First-principles data

formula; space group; method; splitting of the top two valence bands [eV]
Y3GaSe6; Cmc21; r2SCAN+rVV10; 0.12
RbTlAg2Cl4; I222; r2SCAN+rVV10; 0.64
Rb3AgNp2O9; P-3m1; r²SCAN; 0.00
strontium dioxide; Pnma; r²SCAN; 0.00
triclinic disilver dimolybdate; -; r²SCAN; 0.06
caesium tungstate; Pnma; r²SCAN; 0.00
ZnGa2Te2S2; P1; r2SCAN+rVV10; 0.25
RbNaAl2Cl8; R-3; r2SCAN+rVV10; 0.00
Li2BaPH; Cmcm; r²SCAN; 0.06
KF; Fm-3m; r²SCAN; 0.00
HfSnO4; I41md; r²SCAN; 0.49
C4H6O3S2; P21/c; r2SCAN+rVV10; 0.00
PbHfSi2O7; C2; r²SCAN; 0.84
Ba3PtAl10O20; C2/m; r²SCAN; 0.32
CdAl2I8; C2/m; r2SCAN+rVV10; 0.05
Cs4SnGe3Cl12; Im-3m; r2SCAN+rVV10; 2.23